{"compound": "cubic intermetallic GaIn2", "space_group": "Fm-3m, No. 225", "system": "constrained to the PtIn2 lattice", "method": "r²SCAN", "remark": "doubtful", "mean Fermi speed [10⁵ m/s]": 13.22}